We ran CCSD(T)//ωB97X-D3(BJ) on the gas-phase dissociative electron attachment e⁻ + PdMe2 → PdMe + CH3⁻ (remark: not checked against measurements) and found that its thermodynamic threshold energy at 0 K is 2.22 eV.
When the gas-phase dissociative electron attachment e⁻ + InH2(OH) → InH(OH)⁻ + H is calculated with B2GP-PLYP-D3(BJ)//ωB97X-D3(BJ) (remark: not checked against measurements), the thermodynamic threshold energy at 0 K is 1.14 eV.
When the gas-phase dissociative electron attachment e⁻ + CBr → C⁻ + Br is calculated with ωB97M-V//ωB97X-D3(BJ) (remark: not checked against measurements), the thermodynamic threshold energy at 0 K is 1.99 eV.
We ran PBE0-D3(BJ)//ωB97X-D3(BJ) on the gas-phase dissociative electron attachment e⁻ + SiH2(py) → SiH(py)⁻ + H (py: pyridine) (remark: not checked against measurements) and found that its thermodynamic threshold energy at 0 K is 2.06 eV.
When the CF3⁻ + I dissociation channel of electron attachment to an isolated CF3I molecule is calculated with ωB97M-V//ωB97X-D3(BJ) (remark: not checked against measurements), the thermodynamic threshold energy at 0 K is 0.43 eV.
We ran PBE0-D3(BJ)//ωB97X-D3(BJ) on the gas-phase dissociative electron attachment e⁻ + GeCl3(dmp) → GeCl2(dmp) + Cl⁻ (dmp: 3-dimethylaminopropyl) (remark: not checked against measurements) and found that its thermodynamic threshold energy at 0 K is 0.16 eV.
We ran PBE0-D3(BJ)//ωB97X-D3(BJ) on the gas-phase dissociative ionization e⁻ + AlF3(PMe3) → AlF3⁺ + PMe3 + 2 e⁻ (remark: not checked against measurements) and found that its thermodynamic threshold energy at 0 K is 15.60 eV.
We ran PBE0-D3(BJ)//ωB97X-D3(BJ) on the gas-phase ion-pair formation e⁻ + Se(OMe)2 → Se(OMe)⁻ + OCH3⁺ (rearranged) + e⁻ (remark: not checked against measurements) and found that its thermodynamic threshold energy at 0 K is 7.87 eV.
When the gas-phase ion-pair formation e⁻ + GeH(NMe2)2 → Ge(NMe2)2⁺ + H⁻ + e⁻ is calculated with B2GP-PLYP-D3(BJ)//ωB97X-D3(BJ) (remark: not checked against measurements), the thermodynamic threshold energy at 0 K is 8.06 eV.
We ran r2SCAN-D4//ωB97X-D3(BJ) on gas-phase negative ion formation via e⁻ + NbCl2 → NbCl + Cl⁻ (remark: not checked against measurements) and found that its thermodynamic threshold energy at 0 K is 1.42 eV.
When the gas-phase ion-pair formation e⁻ + Co(MeCp)(CO) → Co(MeCp)⁻ + CO⁺ + e⁻ is calculated with PBE0-D3(BJ)//ωB97X-D3(BJ) (remark: not checked against measurements), the thermodynamic threshold energy at 0 K is 15.37 eV.
We ran ωB97M-V//ωB97X-D3(BJ) on dissociative attachment of a free electron to an isolated ReF molecule producing Re and F⁻ (remark: not checked against measurements; includes a large, rough spin-orbit shift; a ground state's spin is unsure) and found that its thermodynamic threshold energy at 0 K is 1.15 eV.